Relaxed structures from a DFT study of Mg on Zr's site at the prismatic ⟨a⟩ edge dislocation in Zr (P63/mmc)

They can include metastable forms and reference structures, such as a clean host or a free molecule. Learned potentials proposed many of the starting structures, and made any amorphous part.

The defect in the dipole's cell (MgZr647), relaxed in PBEsol with the first 424 atoms held:
648
Lattice="42.8226 0 0 1.4974 33.2304 0 0 0 10.2462" pbc="T T T"
Zr 32.232 1.549 0.002
Zr 25.672 1.623 0.001
Zr 28.947 1.563 0.002
Zr 35.514 1.585 0.002
Zr 22.397 1.718 0.001
Zr 38.797 1.658 0.001
Zr 19.105 1.843 0.001
Zr 27.325 4.314 0.002
Zr 30.59 4.271 0.002
Zr 33.858 4.281 0.002
Zr 37.131 4.336 0.002
Zr 24.057 4.397 0.002
Zr 40.414 4.427 0.001
Zr 20.778 4.509 0.001
Zr 17.471 4.646 0.001
Zr 28.981 7.032 0.002
Zr 32.212 7.011 0.002
Zr 35.45 7.041 0.002
Zr 25.745 7.098 0.002
Zr 38.702 7.116 0.001
Zr 22.488 7.199 0.002
Zr 41.988 7.227 0.001
Zr 19.185 7.325 0.002
Zr 2.51 7.369 0
Zr 5.886 7.537 -0.001
Zr 15.815 7.493 0.002
Zr 9.193 7.571 0
Zr 12.492 7.559 0
Zr 27.467 9.833 0.002
Zr 30.615 9.784 0.002
Zr 33.768 9.786 0.002
Zr 36.917 9.84 0.002
Zr 24.33 9.92 0.002
Zr 40.05 9.937 0.001
Zr 21.213 10.041 0.002
Zr 43.151 10.082 0
Zr 18.153 10.219 0.001
Zr 3.355 10.304 0
Zr 6.324 10.525 0
Zr 15.158 10.459 0
Zr 9.267 10.57 -0.001
Zr 12.204 10.558 0.001
Zr 29.077 12.608 0.002
Zr 32.178 12.577 0.002
Zr 35.278 12.61 0.002
Zr 25.98 12.685 0.002
Zr 38.373 12.695 0.002
Zr 22.896 12.801 0.002
Zr 41.447 12.831 0.001
Zr 1.659 13.036 0
Zr 19.847 12.976 0.001
Zr 4.687 13.236 0
Zr 16.818 13.181 0.001
Zr 7.727 13.33 0
Zr 10.751 13.344 0
Zr 13.777 13.309 0.001
Zr 30.638 15.406 0.002
Zr 33.693 15.406 0.002
Zr 27.572 15.465 0.002
Zr 36.757 15.468 0.002
Zr 24.507 15.57 0.001
Zr 39.818 15.588 0.002
Zr 21.46 15.733 0.001
Zr 42.86 15.772 0.001
Zr 18.414 15.911 0.001
Zr 3.085 15.954 0
Zr 15.351 16.044 0
Zr 32.156 18.249 0.002
Zr 26.093 18.335 0.001
Zr 29.136 18.255 0.001
Zr 35.175 18.259 0.002
Zr 38.214 18.342 0.002
Zr 23.054 18.491 0.001
Zr 41.251 18.511 0.001
Zr 19.999 18.65 0.001
Zr 27.659 21.09 0.001
Zr 30.646 21.107 0.002
Zr 33.649 21.113 0.002
Zr 36.638 21.099 0.002
Zr 24.653 21.218 0.001
Zr 39.639 21.227 0.002
Zr 21.606 21.376 0
Zr 26.25 23.966 0.001
Zr 29.192 23.987 0.002
Zr 32.144 23.988 0.002
Zr 35.098 23.994 0.003
Zr 38.037 23.979 0.003
Zr 23.232 24.093 0
Zr 25.383 26.79 0
Zr 28.746 26.793 0
Zr 32.094 26.797 0.001
Zr 35.438 26.797 0.002
Zr 38.808 26.79 0.002
Zr 22.065 26.892 0
Zr 27.112 29.431 0.001
Zr 30.425 29.421 0.002
Zr 33.754 29.421 0.002
Zr 37.078 29.42 0.001
Zr 23.828 29.511 0.001
Zr 28.782 32.109 0.001
Zr 32.086 32.084 0.002
Zr 35.396 32.091 0.002
Zr 38.689 32.14 0.002
Zr 25.501 32.178 0.001
Zr 22.217 32.285 0.001
Zr 27.29 0.741 2.563
Zr 30.582 0.717 2.563
Zr 33.878 0.727 2.563
Zr 24.01 0.812 2.562
Zr 37.167 0.782 2.563
Zr 20.722 0.927 2.562
Zr 28.945 3.427 2.563
Zr 32.221 3.416 2.563
Zr 35.497 3.45 2.563
Zr 25.674 3.481 2.563
Zr 38.778 3.525 2.563
Zr 22.4 3.577 2.563
Zr 42.074 3.641 2.563
Zr 19.111 3.702 2.562
Zr 15.829 3.793 2.562
Zr 30.59 6.118 2.563
Zr 33.822 6.127 2.563
Zr 24.126 6.227 2.563
Zr 27.36 6.154 2.563
Zr 37.06 6.177 2.563
Zr 20.871 6.325 2.563
Zr 40.314 6.259 2.563
Zr 0.78 6.364 2.562
Zr 4.149 6.444 2.561
Zr 10.855 6.436 2.562
Zr 14.204 6.439 2.563
Zr 17.565 6.43 2.563
Zr 32.183 8.837 2.564
Zr 25.886 8.916 2.563
Zr 29.029 8.854 2.564
Zr 35.339 8.866 2.564
Zr 38.481 8.937 2.563
Zr 22.765 9.011 2.563
Zr 41.598 9.038 2.562
Zr 19.672 9.122 2.563
Zr 1.852 9.156 2.561
Zr 7.788 9.242 2.561
Zr 10.742 9.245 2.56
Zr 13.693 9.245 2.559
Zr 4.849 9.253 2.56
Zr 16.643 9.253 2.563
Zr 27.494 11.63 2.563
Zr 30.61 11.58 2.564
Zr 33.733 11.583 2.563
Zr 36.851 11.641 2.563
Zr 24.39 11.719 2.563
Zr 39.957 11.738 2.563
Zr 21.299 11.835 2.563
Zr 43.042 11.869 2.562
Zr 3.256 12.031 2.561
Zr 18.245 11.991 2.562
Zr 6.252 12.135 2.561
Zr 9.245 12.12 2.561
Zr 12.247 12.128 2.562
Zr 15.234 12.129 2.562
Zr 32.161 14.324 2.564
Zr 25.983 14.445 2.563
Zr 29.068 14.361 2.563
Zr 35.254 14.362 2.564
Zr 38.341 14.453 2.564
Zr 22.905 14.56 2.562
Zr 41.419 14.58 2.563
Zr 19.847 14.716 2.562
Zr 1.649 14.751 2.562
Zr 4.686 14.91 2.562
Zr 16.806 14.877 2.562
Zr 13.764 14.97 2.562
Zr 30.622 17.101 2.563
Zr 33.682 17.101 2.564
Zr 27.554 17.172 2.563
Zr 36.75 17.173 2.564
Zr 24.488 17.296 2.563
Zr 39.817 17.304 2.563
Zr 21.44 17.472 2.562
Zr 42.862 17.494 2.562
Zr 18.396 17.64 2.562
Zr 29.122 19.912 2.563
Zr 32.146 19.887 2.563
Zr 35.17 19.91 2.563
Zr 26.08 20.024 2.562
Zr 38.212 20.021 2.564
Zr 23.052 20.226 2.562
Zr 41.238 20.234 2.563
Zr 20.008 20.408 2.561
Zr 27.732 22.744 2.562
Zr 30.681 22.669 2.563
Zr 33.617 22.665 2.564
Zr 36.563 22.726 2.563
Zr 24.744 22.982 2.562
Zr 39.538 22.972 2.564
Zr 21.695 23.168 2.561
Zr 27.134 25.717 2.561
Zr 30.45 25.669 2.563
Zr 33.748 25.666 2.564
Zr 37.06 25.709 2.564
Zr 23.76 25.888 2.561
Zr 28.781 28.512 2.563
Zr 32.09 28.497 2.563
Zr 35.4 28.51 2.563
Zr 25.473 28.568 2.562
Zr 38.716 28.563 2.563
Zr 22.161 28.705 2.562
Zr 30.427 31.237 2.563
Zr 33.737 31.235 2.563
Zr 27.125 31.271 2.563
Zr 37.046 31.26 2.563
Zr 23.836 31.37 2.562
Zr 32.232 1.549 5.125
Zr 25.672 1.623 5.125
Zr 28.947 1.563 5.125
Zr 35.515 1.585 5.125
Zr 22.397 1.718 5.124
Zr 38.797 1.658 5.125
Zr 19.105 1.843 5.124
Zr 27.325 4.314 5.125
Zr 30.59 4.271 5.125
Zr 33.857 4.28 5.125
Zr 37.131 4.336 5.125
Zr 24.057 4.397 5.125
Zr 40.414 4.427 5.124
Zr 20.778 4.509 5.124
Zr 17.471 4.646 5.124
Zr 28.981 7.032 5.125
Zr 32.212 7.011 5.125
Zr 35.45 7.041 5.125
Zr 25.745 7.098 5.125
Zr 38.702 7.116 5.125
Zr 22.489 7.199 5.125
Zr 41.988 7.227 5.124
Zr 19.185 7.325 5.125
Zr 2.51 7.369 5.123
Zr 5.886 7.537 5.122
Zr 15.815 7.493 5.125
Zr 9.193 7.571 5.123
Zr 12.492 7.559 5.123
Zr 27.467 9.833 5.125
Zr 30.615 9.784 5.125
Zr 33.768 9.786 5.125
Zr 36.917 9.84 5.125
Zr 24.33 9.92 5.125
Zr 40.05 9.937 5.124
Zr 21.213 10.041 5.125
Zr 43.151 10.082 5.123
Zr 18.153 10.219 5.124
Zr 3.355 10.304 5.123
Zr 6.324 10.525 5.123
Zr 15.158 10.459 5.123
Zr 9.267 10.57 5.123
Zr 12.204 10.558 5.124
Zr 29.077 12.608 5.125
Zr 32.178 12.577 5.125
Zr 35.278 12.609 5.125
Zr 25.98 12.685 5.125
Zr 38.373 12.694 5.125
Zr 22.896 12.801 5.125
Zr 41.447 12.831 5.124
Zr 1.659 13.036 5.123
Zr 19.847 12.975 5.125
Zr 4.687 13.236 5.123
Zr 16.818 13.181 5.124
Zr 7.727 13.33 5.123
Zr 10.75 13.344 5.123
Zr 13.776 13.309 5.124
Zr 30.638 15.406 5.125
Zr 33.693 15.406 5.125
Zr 27.572 15.465 5.125
Zr 36.757 15.468 5.125
Zr 24.507 15.57 5.124
Zr 39.818 15.588 5.125
Zr 21.46 15.733 5.124
Zr 42.86 15.772 5.124
Zr 18.414 15.911 5.124
Zr 3.085 15.954 5.123
Zr 15.351 16.044 5.124
Zr 32.156 18.248 5.125
Zr 26.093 18.335 5.124
Zr 29.136 18.255 5.125
Zr 35.175 18.259 5.125
Zr 38.214 18.342 5.125
Zr 23.054 18.491 5.124
Zr 41.251 18.511 5.124
Zr 19.999 18.65 5.124
Zr 27.658 21.09 5.124
Zr 30.646 21.107 5.125
Zr 33.649 21.112 5.125
Zr 36.638 21.099 5.125
Zr 24.653 21.218 5.124
Zr 39.639 21.227 5.125
Zr 21.606 21.376 5.123
Zr 26.25 23.966 5.124
Zr 29.192 23.987 5.125
Zr 32.144 23.988 5.126
Zr 35.098 23.993 5.126
Zr 38.036 23.979 5.126
Zr 23.232 24.093 5.123
Zr 25.383 26.79 5.123
Zr 28.746 26.793 5.123
Zr 32.094 26.797 5.125
Zr 35.438 26.797 5.125
Zr 38.808 26.79 5.125
Zr 22.065 26.892 5.123
Zr 27.111 29.431 5.124
Zr 30.425 29.421 5.125
Zr 33.754 29.421 5.125
Zr 37.078 29.42 5.124
Zr 23.828 29.511 5.124
Zr 28.782 32.109 5.125
Zr 32.086 32.084 5.125
Zr 35.396 32.091 5.125
Zr 38.689 32.14 5.125
Zr 25.501 32.178 5.124
Zr 22.217 32.285 5.124
Zr 27.29 0.741 7.686
Zr 30.582 0.717 7.686
Zr 33.878 0.727 7.686
Zr 24.01 0.812 7.685
Zr 37.167 0.782 7.686
Zr 20.722 0.927 7.685
Zr 28.945 3.427 7.686
Zr 32.221 3.416 7.686
Zr 35.497 3.45 7.686
Zr 25.674 3.481 7.686
Zr 38.778 3.526 7.686
Zr 22.4 3.577 7.686
Zr 42.074 3.641 7.686
Zr 19.111 3.702 7.685
Zr 15.829 3.793 7.685
Zr 30.59 6.118 7.686
Zr 33.822 6.127 7.686
Zr 24.126 6.227 7.686
Zr 27.36 6.154 7.686
Zr 37.06 6.177 7.686
Zr 20.871 6.325 7.686
Zr 40.314 6.259 7.686
Zr 0.78 6.364 7.685
Zr 4.149 6.444 7.684
Zr 10.855 6.436 7.685
Zr 14.203 6.439 7.686
Zr 17.565 6.43 7.686
Zr 32.183 8.837 7.687
Zr 25.886 8.916 7.686
Zr 29.029 8.854 7.687
Zr 35.339 8.866 7.687
Zr 38.481 8.937 7.686
Zr 22.765 9.011 7.686
Zr 41.598 9.038 7.685
Zr 19.672 9.122 7.686
Zr 1.852 9.156 7.684
Zr 7.788 9.242 7.684
Zr 10.742 9.245 7.683
Zr 13.693 9.245 7.682
Zr 4.849 9.253 7.683
Zr 16.643 9.253 7.686
Zr 27.495 11.63 7.686
Zr 30.61 11.58 7.687
Zr 33.733 11.583 7.687
Zr 36.851 11.641 7.686
Zr 24.39 11.719 7.686
Zr 39.957 11.738 7.686
Zr 21.299 11.835 7.686
Zr 43.042 11.869 7.685
Zr 3.256 12.031 7.684
Zr 18.245 11.991 7.685
Zr 6.252 12.135 7.684
Zr 9.245 12.12 7.684
Zr 12.247 12.129 7.685
Zr 15.234 12.129 7.685
Zr 32.161 14.324 7.687
Zr 25.983 14.445 7.686
Zr 29.068 14.36 7.687
Zr 35.254 14.362 7.687
Zr 38.341 14.453 7.687
Zr 22.905 14.56 7.686
Zr 41.419 14.58 7.686
Zr 19.847 14.716 7.685
Zr 1.649 14.751 7.685
Zr 4.686 14.91 7.685
Zr 16.806 14.877 7.685
Zr 13.764 14.969 7.685
Zr 30.622 17.101 7.686
Zr 33.682 17.101 7.687
Zr 27.554 17.172 7.686
Zr 36.75 17.173 7.687
Zr 24.488 17.296 7.686
Zr 39.817 17.304 7.686
Zr 21.44 17.472 7.685
Zr 42.862 17.494 7.685
Zr 18.396 17.64 7.685
Zr 29.122 19.912 7.686
Zr 32.146 19.887 7.686
Zr 35.17 19.909 7.687
Zr 26.08 20.024 7.685
Zr 38.212 20.021 7.687
Zr 23.052 20.226 7.685
Zr 41.238 20.234 7.686
Zr 20.008 20.408 7.684
Zr 27.732 22.744 7.686
Zr 30.681 22.669 7.686
Zr 33.617 22.665 7.686
Zr 36.563 22.726 7.686
Zr 24.745 22.982 7.685
Zr 39.538 22.973 7.687
Zr 21.695 23.168 7.684
Zr 27.134 25.717 7.684
Zr 30.45 25.669 7.686
Zr 33.748 25.666 7.687
Zr 37.06 25.709 7.687
Zr 23.76 25.888 7.684
Zr 28.781 28.512 7.686
Zr 32.09 28.497 7.686
Zr 35.4 28.51 7.686
Zr 25.473 28.568 7.685
Zr 38.716 28.563 7.686
Zr 22.161 28.705 7.685
Zr 30.427 31.237 7.686
Zr 33.737 31.235 7.686
Zr 27.125 31.271 7.686
Zr 37.046 31.26 7.686
Zr 23.836 31.37 7.685
Zr 42.097 1.769 0.001
Zr 2.598 1.901 0.001
Zr 5.902 1.98 0.001
Zr 9.203 1.998 0.001
Zr 12.511 1.988 0
Zr 15.814 1.951 0.001
Zr 0.895 4.55 0.001
Zr 4.232 4.681 0
Zr 7.544 4.728 0
Zr 10.851 4.734 0
Zr 14.16 4.713 0.001
Zr 6.153 16.074 0.001
Zr 9.221 16.13 0
Zr 12.283 16.122 0
Zr 1.486 18.68 0.001
Zr 4.568 18.8 0
Zr 16.923 18.774 0.001
Zr 7.655 18.873 0
Zr 10.747 18.9 0
Zr 13.837 18.864 0
Zr 42.684 21.39 0.002
Zr 2.954 21.517 0.001
Zr 18.519 21.497 0
Zr 6.066 21.61 0.001
Zr 9.18 21.645 0
Zr 15.415 21.593 0
Zr 12.297 21.653 0
Zr 41.048 24.099 0.003
Zr 1.314 24.212 0.002
Zr 20.144 24.205 0
Zr 4.438 24.311 0.001
Zr 17.026 24.302 0
Zr 7.58 24.389 0.001
Zr 10.734 24.41 0
Zr 13.885 24.373 0
Zr 42.169 26.887 0.002
Zr 2.633 26.989 0.001
Zr 18.802 26.992 0
Zr 5.892 27.059 0.001
Zr 9.111 27.11 0.001
Zr 12.327 27.104 0.001
Zr 15.563 27.069 0
Zr 40.377 29.477 0.001
Zr 20.539 29.637 0.001
Zr 43.69 29.615 0.001
Zr 4.162 29.726 0.001
Zr 17.267 29.741 0
Zr 7.462 29.784 0
Zr 10.699 29.809 0.001
Zr 13.996 29.803 0
Zr 41.981 32.234 0.002
Zr 2.475 32.369 0.001
Zr 18.932 32.406 0.001
Zr 5.779 32.457 0.001
Zr 9.065 32.509 0.001
Zr 12.353 32.506 0.001
Zr 15.652 32.486 0.001
Zr 40.464 0.886 2.563
Zr 0.959 1.02 2.563
Zr 17.438 1.04 2.562
Zr 4.256 1.1 2.562
Zr 7.547 1.136 2.564
Zr 10.853 1.141 2.561
Zr 14.158 1.117 2.562
Zr 2.566 3.769 2.562
Zr 5.869 3.811 2.563
Zr 9.191 3.807 2.563
Zr 12.518 3.808 2.562
Zr 7.513 6.435 2.562
Zr 7.721 14.976 2.562
Zr 10.741 14.982 2.562
Zr 3.084 17.67 2.562
Zr 6.145 17.775 2.562
Zr 9.209 17.822 2.562
Zr 12.267 17.818 2.562
Zr 15.333 17.756 2.562
Zr 1.458 20.434 2.564
Zr 16.927 20.536 2.563
Zr 4.536 20.559 2.561
Zr 7.63 20.616 2.558
Zr 10.734 20.639 2.557
Zr 13.832 20.619 2.561
Zr 42.58 23.183 2.564
Zr 2.869 23.32 2.563
Zr 18.582 23.297 2.562
Zr 6.008 23.406 2.564
Zr 9.151 23.431 2.553
Zr 12.295 23.446 2.564
Zr 15.444 23.393 2.562
Zr 40.448 25.893 2.563
Zr 20.448 26.015 2.561
Zr 43.785 26.025 2.561
Zr 4.247 26.137 2.564
Zr 17.184 26.119 2.56
Zr 7.491 26.195 2.566
Zr 10.714 26.218 2.566
Zr 13.941 26.199 2.564
Zr 42.051 28.705 2.563
Zr 2.52 28.825 2.558
Zr 18.882 28.819 2.562
Zr 5.808 28.911 2.551
Zr 15.621 28.909 2.558
Zr 9.08 28.95 2.564
Zr 12.351 28.962 2.551
Zr 40.349 31.346 2.563
Zr 20.543 31.496 2.562
Zr 43.666 31.487 2.562
Zr 4.136 31.594 2.559
Zr 7.426 31.646 2.562
Zr 17.269 31.598 2.562
Zr 10.707 31.673 2.563
Zr 14 31.667 2.559
Zr 42.098 1.769 5.124
Zr 2.598 1.901 5.124
Zr 5.9 1.972 5.124
Zr 9.204 1.99 5.124
Zr 12.511 1.988 5.123
Zr 15.814 1.95 5.124
Zr 0.896 4.55 5.124
Zr 4.231 4.68 5.123
Zr 7.544 4.725 5.123
Zr 10.852 4.733 5.123
Zr 14.16 4.712 5.124
Zr 6.153 16.076 5.123
Zr 9.221 16.133 5.123
Zr 12.282 16.125 5.123
Zr 1.487 18.681 5.123
Zr 4.567 18.802 5.123
Zr 16.922 18.774 5.124
Zr 7.656 18.876 5.123
Zr 10.746 18.903 5.123
Zr 13.837 18.866 5.123
Zr 42.686 21.392 5.125
Zr 2.96 21.522 5.124
Zr 18.518 21.499 5.123
Zr 6.07 21.604 5.124
Zr 9.18 21.646 5.124
Zr 12.292 21.647 5.123
Zr 15.409 21.598 5.123
Zr 41.048 24.1 5.125
Zr 1.318 24.216 5.125
Zr 20.144 24.206 5.123
Zr 4.446 24.32 5.124
Zr 17.022 24.305 5.123
Zr 7.603 24.37 5.124
Zr 10.705 24.395 5.124
Zr 13.873 24.379 5.124
Zr 42.167 26.886 5.125
Zr 2.621 26.993 5.124
Zr 18.803 26.991 5.123
Zr 5.887 27.092 5.123
Mg 9.106 27.117 5.123
Zr 12.323 27.136 5.124
Zr 15.572 27.073 5.123
Zr 40.379 29.477 5.125
Zr 20.537 29.638 5.124
Zr 43.691 29.616 5.124
Zr 4.159 29.721 5.124
Zr 17.265 29.742 5.124
Zr 7.422 29.778 5.124
Zr 10.736 29.803 5.124
Zr 13.997 29.798 5.123
Zr 41.983 32.234 5.125
Zr 2.476 32.366 5.124
Zr 18.93 32.407 5.124
Zr 5.772 32.457 5.124
Zr 9.063 32.493 5.124
Zr 12.361 32.507 5.124
Zr 15.651 32.483 5.124
Zr 40.465 0.886 7.686
Zr 0.959 1.02 7.686
Zr 17.438 1.04 7.685
Zr 4.256 1.1 7.686
Zr 7.548 1.136 7.684
Zr 10.853 1.141 7.686
Zr 14.158 1.117 7.685
Zr 2.566 3.769 7.686
Zr 5.869 3.811 7.684
Zr 9.191 3.807 7.684
Zr 12.517 3.808 7.685
Zr 7.513 6.435 7.684
Zr 7.721 14.976 7.684
Zr 10.741 14.982 7.684
Zr 3.084 17.671 7.684
Zr 6.145 17.775 7.685
Zr 9.209 17.822 7.685
Zr 12.268 17.817 7.685
Zr 15.333 17.756 7.685
Zr 1.458 20.434 7.684
Zr 16.927 20.536 7.683
Zr 4.536 20.559 7.686
Zr 7.63 20.616 7.689
Zr 10.734 20.639 7.69
Zr 13.832 20.619 7.686
Zr 42.579 23.184 7.686
Zr 2.869 23.32 7.685
Zr 18.582 23.297 7.684
Zr 6.008 23.406 7.683
Zr 9.151 23.432 7.694
Zr 12.295 23.446 7.682
Zr 15.444 23.393 7.684
Zr 40.449 25.893 7.687
Zr 20.448 26.015 7.684
Zr 43.785 26.025 7.688
Zr 4.247 26.137 7.684
Zr 17.184 26.119 7.686
Zr 7.491 26.196 7.682
Zr 10.715 26.218 7.68
Zr 13.942 26.199 7.683
Zr 42.051 28.705 7.686
Zr 2.52 28.825 7.69
Zr 18.882 28.819 7.685
Zr 5.807 28.911 7.696
Zr 15.621 28.909 7.689
Zr 9.081 28.95 7.683
Zr 12.351 28.962 7.696
Zr 40.349 31.347 7.686
Zr 20.543 31.496 7.685
Zr 43.666 31.487 7.686
Zr 4.136 31.593 7.689
Zr 7.426 31.647 7.685
Zr 17.27 31.598 7.686
Zr 10.707 31.673 7.684
Zr 14 31.667 7.688

The defect in the perfect supercell (MgZr255), relaxed in PBEsol with the first 38 atoms held:
256
Lattice="25.4644 0 0 12.7322 22.0528 0 0 0 10.2462" pbc="T T T"
Zr 12.732 1.838 0
Zr 12.732 7.351 0
Zr 11.141 10.108 0
Zr 14.324 10.108 0
Zr 19.098 12.864 0
Zr 31.83 12.864 0
Zr 23.873 15.621 0
Zr 27.056 15.621 0
Zr 25.464 18.377 0
Zr 12.732 3.676 2.562
Zr 12.732 9.189 2.562
Zr 7.958 11.945 2.562
Zr 17.507 11.945 2.562
Zr 22.281 14.702 2.562
Zr 25.464 14.702 2.562
Zr 28.648 14.702 2.562
Zr 23.873 17.459 2.562
Zr 27.056 17.459 2.562
Zr 25.464 20.215 2.562
Zr 12.732 1.838 5.123
Zr 12.732 7.351 5.123
Zr 11.141 10.108 5.123
Zr 14.324 10.108 5.123
Zr 19.098 12.864 5.123
Zr 31.83 12.864 5.123
Zr 23.873 15.621 5.123
Zr 27.056 15.621 5.123
Zr 25.464 18.377 5.123
Zr 12.732 3.676 7.685
Zr 12.732 9.189 7.685
Zr 7.958 11.945 7.685
Zr 17.507 11.945 7.685
Zr 22.281 14.702 7.685
Zr 25.464 14.702 7.685
Zr 28.648 14.702 7.685
Zr 23.873 17.459 7.685
Zr 27.056 17.459 7.685
Zr 25.464 20.215 7.685
Zr 6.362 1.843 0
Zr 9.545 1.838 0
Zr 15.919 1.839 0
Zr 19.102 1.844 0
Mg 25.465 1.838 -0.001
Zr 3.17 1.861 0.001
Zr 22.295 1.863 -0.001
Zr 4.778 4.597 0.001
Zr 7.959 4.597 0
Zr 11.141 4.594 0
Zr 14.325 4.595 0
Zr 17.507 4.598 0
Zr 20.688 4.597 0
Zr 23.859 4.572 -0.001
Zr 27.069 4.573 0.002
Zr 22.279 7.345 0
Zr 25.464 7.335 0
Zr 28.65 7.346 0
Zr 6.369 7.351 0
Zr 9.55 7.352 0
Zr 15.914 7.352 0
Zr 19.096 7.351 0
Zr 7.958 10.108 0
Zr 17.508 10.108 0
Zr 20.693 10.105 0
Zr 23.875 10.101 0
Zr 27.055 10.101 0
Zr 30.237 10.104 0.001
Zr 9.55 12.865 0
Zr 12.733 12.863 0
Zr 15.916 12.865 0
Zr 22.282 12.863 0
Zr 25.465 12.863 0
Zr 28.648 12.863 0
Zr 11.144 15.62 0
Zr 14.323 15.619 0
Zr 17.506 15.625 0
Zr 20.689 15.622 0
Zr 30.242 15.623 0
Zr 33.425 15.624 0
Zr 12.734 18.375 -0.001
Zr 15.909 18.379 0
Zr 19.094 18.383 0
Zr 22.28 18.378 0
Zr 28.65 18.379 0
Zr 31.837 18.383 0
Zr 35.021 18.378 0
Zr 14.298 21.134 -0.001
Zr 17.493 21.142 0
Zr 20.684 21.137 0
Zr 23.872 21.135 0
Zr 27.059 21.135 0
Zr 30.247 21.137 0
Zr 33.437 21.143 -0.001
Zr 36.633 21.133 0
Zr 1.585 0.919 2.555
Zr 4.765 0.923 2.561
Zr 7.953 0.918 2.562
Zr 11.138 0.919 2.562
Zr 14.324 0.919 2.562
Zr 17.51 0.918 2.563
Zr 20.696 0.924 2.559
Zr 23.876 0.921 2.556
Zr 3.19 3.68 2.574
Zr 6.374 3.678 2.565
Zr 9.55 3.675 2.562
Zr 15.913 3.676 2.561
Zr 19.088 3.679 2.566
Zr 22.27 3.682 2.572
Zr 25.461 3.67 2.556
Zr 4.781 6.439 2.564
Zr 7.96 6.433 2.563
Zr 11.14 6.432 2.562
Zr 14.322 6.432 2.562
Zr 17.502 6.435 2.562
Zr 20.68 6.439 2.565
Zr 23.87 6.423 2.559
Zr 27.055 6.422 2.561
Zr 6.367 9.19 2.562
Zr 9.549 9.188 2.562
Zr 15.914 9.189 2.561
Zr 19.097 9.19 2.562
Zr 22.283 9.185 2.562
Zr 25.463 9.183 2.561
Zr 28.644 9.185 2.562
Zr 11.14 11.945 2.562
Zr 14.324 11.944 2.561
Zr 20.69 11.944 2.561
Zr 23.873 11.942 2.561
Zr 27.054 11.943 2.561
Zr 30.237 11.943 2.562
Zr 9.548 14.7 2.561
Zr 12.732 14.697 2.562
Zr 15.916 14.7 2.562
Zr 19.097 14.703 2.561
Zr 31.831 14.702 2.562
Zr 11.139 17.448 2.566
Zr 14.325 17.447 2.565
Zr 17.505 17.462 2.562
Zr 20.687 17.46 2.561
Zr 30.241 17.461 2.561
Zr 33.423 17.462 2.562
Zr 12.732 20.202 2.572
Zr 15.905 20.218 2.559
Zr 19.092 20.218 2.561
Zr 22.278 20.215 2.561
Zr 28.65 20.216 2.561
Zr 31.835 20.218 2.561
Zr 35.021 20.218 2.559
Zr 3.17 1.831 5.124
Zr 6.358 1.838 5.122
Zr 9.545 1.838 5.124
Zr 15.919 1.839 5.123
Zr 19.107 1.839 5.124
Zr 22.294 1.832 5.122
Zr 25.464 1.838 5.123
Zr 4.779 4.598 5.122
Zr 7.962 4.596 5.123
Zr 11.142 4.594 5.124
Zr 14.324 4.594 5.123
Zr 17.503 4.597 5.123
Zr 20.686 4.598 5.124
Zr 23.886 4.587 5.123
Zr 27.043 4.586 5.125
Zr 22.285 7.345 5.123
Zr 25.465 7.348 5.123
Zr 28.644 7.344 5.123
Zr 6.37 7.354 5.123
Zr 9.551 7.353 5.123
Zr 15.913 7.353 5.123
Zr 19.095 7.354 5.123
Zr 7.958 10.109 5.124
Zr 17.507 10.109 5.123
Zr 20.692 10.105 5.123
Zr 23.875 10.107 5.123
Zr 27.055 10.107 5.123
Zr 30.237 10.104 5.124
Zr 9.549 12.865 5.123
Zr 12.733 12.862 5.123
Zr 15.917 12.864 5.123
Zr 22.282 12.864 5.123
Zr 25.465 12.865 5.123
Zr 28.648 12.864 5.123
Zr 11.141 15.617 5.123
Zr 14.325 15.617 5.123
Zr 17.506 15.624 5.123
Zr 20.69 15.622 5.123
Zr 30.241 15.623 5.123
Zr 33.425 15.624 5.123
Zr 12.733 18.372 5.123
Zr 15.912 18.384 5.123
Zr 19.099 18.38 5.123
Zr 22.282 18.377 5.123
Zr 28.648 18.378 5.123
Zr 31.832 18.38 5.123
Zr 35.018 18.384 5.123
Zr 14.324 21.149 5.122
Zr 17.504 21.136 5.123
Zr 20.688 21.134 5.123
Zr 23.872 21.134 5.123
Zr 27.058 21.134 5.123
Zr 30.242 21.134 5.123
Zr 33.426 21.137 5.123
Zr 36.606 21.149 5.123
Zr 1.587 0.922 7.688
Zr 4.765 0.924 7.686
Zr 7.952 0.918 7.684
Zr 11.138 0.919 7.685
Zr 14.324 0.919 7.684
Zr 17.509 0.918 7.684
Zr 20.696 0.924 7.686
Zr 23.875 0.921 7.69
Zr 3.193 3.681 7.675
Zr 6.375 3.679 7.68
Zr 9.55 3.675 7.686
Zr 15.913 3.675 7.685
Zr 19.087 3.679 7.682
Zr 22.271 3.68 7.672
Zr 25.464 3.671 7.689
Zr 4.781 6.439 7.68
Zr 7.96 6.434 7.684
Zr 11.14 6.432 7.685
Zr 14.322 6.432 7.685
Zr 17.502 6.434 7.684
Zr 20.681 6.438 7.681
Zr 23.87 6.422 7.686
Zr 27.056 6.422 7.687
Zr 6.367 9.19 7.686
Zr 9.549 9.188 7.685
Zr 15.914 9.189 7.685
Zr 19.097 9.19 7.685
Zr 22.283 9.185 7.684
Zr 25.463 9.182 7.686
Zr 28.644 9.185 7.684
Zr 11.14 11.944 7.685
Zr 14.324 11.944 7.685
Zr 20.69 11.944 7.685
Zr 23.873 11.942 7.685
Zr 27.054 11.942 7.686
Zr 30.238 11.943 7.685
Zr 9.548 14.7 7.685
Zr 12.732 14.697 7.684
Zr 15.916 14.7 7.685
Zr 19.097 14.703 7.685
Zr 31.831 14.702 7.684
Zr 11.138 17.448 7.681
Zr 14.325 17.448 7.681
Zr 17.504 17.462 7.684
Zr 20.687 17.46 7.685
Zr 30.241 17.461 7.686
Zr 33.422 17.461 7.684
Zr 12.731 20.204 7.673
Zr 15.905 20.218 7.686
Zr 19.092 20.218 7.685
Zr 22.277 20.216 7.686
Zr 28.65 20.216 7.686
Zr 31.835 20.218 7.685
Zr 35.021 20.218 7.686
